{"formula": "alpha-As2Te3", "sg": "C2/m", "case": "Sn on Te's site, on the 4i site with 3 As neighbours at a mean 2.80 Å", "xc": "HSE06 hybrid DFT", "off-center displacement of Sn (charge state -2) [angstrom]": 0.43}